Computed values

r2SCAN+D3(BJ) gives Bi2Sb2S3Se3 in R3m (+1.5% [1-100] uniaxial strain) a calculated energy gap of 0.48 eV. PBEsol gives Ni3Mg2O8 in P6_3mc a unit cell dimension a of 5.693 Å, a unit-cell parameter c of 9.010 Å, a ρ of 4.632 g/cm^3 and an average nearest-neighbor distance of 1.878 Å. LDA gives AlB2N2P in Cm (remark: doubtful) a hole conductivity effective mass (directional harmonic mean) of 0.528 m₀. PBE gives MgCdSSe in P3m1 an effective mass of electrons of 0.16 m₀.